- hexagonal Y3RuGa3Ge2 (P-62m, #189): optB88-vdW E_form -0.73 eV per atom
- Sc2TaNbO8 (Pnc2): MACE-MPA-0 (machine-learned potential) polycrystalline shear modulus in the Voigt-Reuss-Hill approximation 94.80 GPa, VRH Young's modulus 243.0 GPa, ν_VRH 0.282, vL (polycrystal) 7.384 km s⁻¹, speed of sound (shear waves, polycrystal) 4.070 km s⁻¹, θD from elastic constants 591.6 K
- tetragonal La2PdPtGe2N2 (P-4m2, #115), -1.6% strain applied along the [110] axis: r2SCAN lattice parameter a 3.986 Å, unit-cell parameter c 8.821 Å, density 8.920 g/cm^3, mean nearest-neighbour distance 2.154 Å, shortest Ge–neighbor distance in the first coordination shell 1.888 Å, distance from Ge to its farthest first-shell neighbor 1.888 Å
- α-MoB2 (P6/mmm, #191), +1% strain applied along the [1-100] axis: HSE06 D(E) averaged from about 0.2 eV below to about 0.2 eV above EF 0.396 states/eV per atom, average Fermi velocity 7.816 10⁵ m/s, elastic strain energy 1.005 meV/atom, longitudinal stress in uniaxial tension (+) or compression (−) 3.922 GPa
- orthorhombic Ba3Sn5 (Cmcm, #63), +2% (001) biaxial strain: r2SCAN theoretical band gap 0.00 eV
- ZrS2 (P63mc), on the lattice of ZrSe2: HSE06+D3(BJ) C33 13.41 GPa, C44 4.93 GPa, ν_VRH 0.164
- trigonal CdAl2SnO6 (P-3m1, #164), +2% (0001) biaxial strain: LDA theoretical band gap 0.00 eV
- trigonal CoTeBr (P3m1, #156): r2SCAN (remark: doubtful: it includes the strain energy of another functional's geometry) E_form -0.37 eV per atom
- rhombohedral CdInSbSe (R3m, #160): WC polycrystalline shear modulus in the Voigt-Reuss-Hill approximation 17.56 GPa, VRH Young's modulus 46.81 GPa, C11 74.81 GPa, C12 35.05 GPa, C13 30.59 GPa, C33 77.61 GPa
- Li2CdGe (Fm-3m): r2SCAN D(E) averaged from about 0.2 eV below to about 0.2 eV above EF 0.323 states/eV per atom, average Fermi velocity 8.629 10⁵ m/s, polycrystalline shear modulus in the Voigt-Reuss-Hill approximation 18.60 GPa, VRH Young's modulus 48.77 GPa, C11 47.65 GPa, C12 40.62 GPa
- hexagonal WMo3S4Te4 (P-6m2, #187), strained +1.5% in shear between [11-20] and [1-100]: LDA theoretical band gap 0.00 eV
- In3Ga4SbAs6 (Cm), -1% biaxial strain in the (001) plane: r2SCAN volume per atom 25.6 A^3/atom